Computed values

With RPBE//r2SCAN+rVV10, we obtain for the ligand transfer O* + CCl4 → O-CCl3* + Cl*, which hands Cl to a top Hf atom (originally bonded to 6 O) on bare monoclinic HfO2(-111) (1.31 nm² cell) (remark: not checked against measurements; a lower path may exist; the ligand ends on another atom; the saddle may be that of another motion) an Ea from the adsorbed state of 1.33 eV, an ETS relative to the separated reactants of 1.72 eV, an activation barrier in the reverse direction of 3.04 eV and an overall energy barrier (largest energy rise from any state to any later state) of 1.72 eV. Calculations on gaseous CH3C(NH)NH2 (10 Pa in a N2 background of 100 Pa) with unimolecular rate theory on CCSD(T)//PBE0-D3(BJ) (remark: the same calculation in ωB97M-V missed its lab check on main-group rates; faster routes may be missing) yield a base-10 logarithm of the total one-step unimolecular dissociation rate in s⁻¹ at 100 °C of -23.9, a base-10 logarithm of the total one-step unimolecular dissociation rate in s⁻¹ at 200 °C of -16.1, a base-10 logarithm of the total one-step unimolecular dissociation rate in s⁻¹ at 300 °C of -11.0, a base-10 logarithm of the total one-step unimolecular dissociation rate in s⁻¹ at 400 °C of -7.4 and a T(k_tot = 0.01 s⁻¹) for one-step unimolecular decomposition of 635 °C. Calculations on aqueous [Ru(NH2OH)3(H2O)3]³⁺ (octahedral, doublet, ligand bound by 2 O on N and 1 amine N, protonated at O on N and amine N ×2; ligand, in any protonation state: hydroxylamine) with B3LYP-D4/C-PCM with 12 explicit outer waters yield a mean bond length from Ru to the ligand's O on N of 1.978 Å, an average Ru–N(amine) bond length of 2.071 Å, an average Ru–OH₂ bond length of 2.107 Å, a count of donated hydrogen bonds to outer-sphere water of 11 and a number of H-bonds accepted by the solute from the outer waters of 3. With r2SCAN+rVV10, we obtain for one Cu atom on free-standing monolayer 1T-TiS2 with two S vacancies, one in each face and as close as they can be (at its deepest site) (remark: the spin state depends on the k-mesh) a Hirshfeld-partitioned spin magnetization on Cu of 0.01 μB and a total spin moment M_tot of 5 μB. Calculations on the reaction NH3(g) + CH3* → NH2* + CH4(g) (exchange with a surface group; the molecule's H atom bonds to the surface group's C atom, and the rest of the molecule stays on the surface) at a surface In atom on otherwise hydrogen-covered InN(0001) surface (H-covered to 0.75 monolayer, next to an H-covered In, 1.30 nm² periodic surface cell) with transition-state theory on HSE06-D3(BJ)//r2SCAN+rVV10 (remark: not checked against measurements) yield a log10 r (r in s⁻¹ per free site), from the gas phase at 1 Torr and 550 °C of 2.9, a log10 r (r in s⁻¹ per free site), from the gas phase at 1 Torr and 700 °C of 2.8, a log₁₀ of the first-order rate constant for reaction from the adsorbed state, in s⁻¹, at 400 °C of 2.5, a log₁₀ of the first-order rate constant for reaction from the adsorbed state, in s⁻¹, at 550 °C of 4.3 and a log₁₀ of the first-order rate constant for reaction from the adsorbed state, in s⁻¹, at 700 °C of 5.6. Calculations on an interstitial nitrogen atom paired with a substitutional bismuth atom in Si (charge +2, atom: N with 3 Si at 1.71 to 1.78 Å, part of the defect) with r2SCAN ΔSCF (remark: such values missed their lab check; one k-point can split like atoms by about 0.3 eV) yield a N 1s BE shift referenced to the nitrogen-on-silicon defect with charge -1 of 0.92 eV, a N 1s initial-state CLS vs. N_Si (q = -1) of 0.57 eV and a final-state screening term in ΔEB(N 1s) relative to N_Si(q = -1) of 0.35 eV. Calculations on H atom transfer from adsorbed CH3CH2CH2CH to the Si-terminated C54-TiSi2(111) surface, leaving CH3CH2CH2C* with harmonic transition-state theory on rev-vdW-DF2 (remark: this method missed its lab check on barriers) yield a log10(k1/s⁻¹), forward step, T = 200 °C of 8.3, a log10(k1/s⁻¹), forward step, T = 300 °C of 9.2, a log10(k1/s⁻¹), forward step, T = 400 °C of 9.8 and a common logarithm of the rate constant of the back reaction in s⁻¹ per site, at 300 °C and unit coverages of 8.6. Calculations on an isolated pair of neutral Mo and Ru atoms (lowest electronic state found, classical scattering by the repulsive part of the potential, Mo striking Ru at rest, by laboratory energy) with scalar-relativistic r2SCAN (remark: not checked against measurements) yield a nuclear stopping power per unit atomic number density at 195 eV of 427 eV Å², a nuclear stopping power per unit atomic number density at 585 eV of 869 eV Å², a nuclear stopping power per unit atomic number density at 1949 eV of 1720 eV Å² and a nuclear stopping power per unit atomic number density at 5848 eV of 2750 eV Å². With harmonic transition-state theory on rev-vdW-DF2, we obtain for the reaction CH2CH2OH* → CH2CHOH* + H* on Pt(111) (remark: this method missed its lab check on barriers) a log10(k1/s⁻¹), forward step, T = 200 °C of 10.2, a log10(k1/s⁻¹), forward step, T = 300 °C of 10.8, a log10(k1/s⁻¹), forward step, T = 400 °C of 11.2 and a common logarithm of the rate constant of the back reaction in s⁻¹ per site, at 300 °C and unit coverages of 6.0. Calculations on a Zn atom (bonded to 4 O at 1.89 to 2.11 Å) (the 3rd highest in coupling of 3 such) in melt-quenched amorphous InGaZnO4 (quench rate 270 K/ps) (pristine structure from quench run 8) with r2SCAN with semicore states (remark: such values missed their lab check; a learned potential made the glass) yield a ⁶⁷Zn quadrupolar coupling constant C_Q of -30.8 MHz. With ωB97X-D3(BJ), we obtain for the reactant complex of the gas-phase abstraction Ir(EtCp)(chd) + H → Ir(cyclo[CH2CHCHCHCHCH])(EtCp) + H2 (doublet; chd: 1,3-cyclohexadiene) an entropy with respect to the infinitely separated reactants (298 K, 1 bar) of -86.9 J/(mol K), a bond length d_Ir–H of the additional bond between the two reacting species of 1.59 Å, a bond order (Mayer) of the additional Ir···H bonding interaction between the reactants of 0.93, a Hirshfeld charge of the first reactant fragment of 0.07 e and a summed atomic spin populations Σρ_spin of the reactant 1 fragment of 0.98. With optB88-vdW//rev-vdW-DF2, we obtain for SiHCl3_ads on iridium (111) (remark: the same calculation in rev-vdW-DF2 missed its lab check on binding energies; some starts fell apart, so it may be short-lived) an adsorption Gibbs free energy ΔG_ads(T, p) at T = 200 °C and p = 10 Pa, harmonic approximation of 0.61 eV, an adsorption Gibbs free energy ΔG_ads(T, p) at T = 300 °C and p = 10 Pa, harmonic approximation of 0.84 eV and an adsorption Gibbs free energy ΔG_ads(T, p) at T = 400 °C and p = 10 Pa, harmonic approximation of 1.07 eV. Calculations on H at the coincidence boundary between Ir (111) and TiN (001) (most stable interstitial configuration, interfacial area of 1.02 nm² per solute, 16:11 surface-cell matching, rotated 4.3°, strains of 3.6% and 0.3% applied to TiN) with r²SCAN (remark: not checked against measurements; an idealized interface, with no sites tried inside the TiN) yield a segregation energy relative to an interstitial site in bulk Ir (negative = favorable segregation) of -0.80 eV. With r2SCAN on HSE06 geometries, we obtain for an interstitial fluorine atom paired with a vacant silicon site in 4H-SiC (4H host, h site of the Si sublattice, 0 charge state, spin-3/2, near-Cs symmetry) (remark: a state with opposed spins is lower; not HSE06's ground state) an integrated spin density summed over all C sites of 2.72 electrons, an integrated spin density summed over all F sites of 0.13 electrons and an integrated spin density summed over all Si sites of 0.15 electrons. Calculations on interstitial C near SiO2 on the (0001) and (000-1) faces of 4H-SiC (0.9 Å into the amorphous SiO2 from interface 1, the Si face, (0001), of 4H-SiC against SiO2, bonded to 1 C + 1 O + 1 Si at charge +2, bonded to 1 C + 2 Si at charge -2) with HISS (remark: one site in one model; shallow levels aren't counted; the defect moves or rebonds away from this site) yield a stable charge state at the VBM of 4H-SiC of 2 e and an equilibrium defect charge with EF aligned to the bottom of the conduction band of 4H-SiC of -2 e. With a collision-limit estimate on ωB97M-V//PBE0-D3(BJ), we obtain for the gas-phase reaction Te(vinyl)Cl → TeCl + vinyl (remark: not checked against measurements; spin-orbit coupling is treated only roughly) a log₁₀ of the upper-bound high-pressure-limit rate coefficient in s⁻¹ at 200 °C of -9.6, a log₁₀ of the upper-bound high-pressure-limit rate coefficient in s⁻¹ at 300 °C of -4.8 and a log₁₀ of the upper-bound high-pressure-limit rate coefficient in s⁻¹ at 400 °C of -1.4.